Simulation summary

crystal & symmetry & case & method & mean atomic volume [Å³ per atom] \\
\hline
GaHf$_{2}$Sb$_{3}$ & P-4m2, tetragonal & at 6 GPa & HSE06 hybrid DFT & 21 \\
AlAsCdO & Pca2$_{1}$, orthorhombic & - & optPBE-vdW & 20 \\
cubic perovskite SrFeO3 & Pm-3m & +1.5% uniaxial strain along [001] & HSE06 hybrid DFT & 11 \\
NbRuIrCo & Pmmm & - & HSE06 hybrid DFT & 14 \\
AuHfNiZn & F-43m, cubic & - & SCAN & 15 \\
BaGaMgSn$_{2}$ & I-4m2, tetragonal & - & SevenNet-0 (machine-learned potential) & 29 \\
ordered InAs$_{0.75}$Sb$_{0.25}$ & R3m, rhombohedral & - & GFN1-xTB (tight binding) & 30 \\
F$_{3}$MoO$_{3}$Rb$_{3}$ & R3, rhombohedral & - & HISS & 19 \\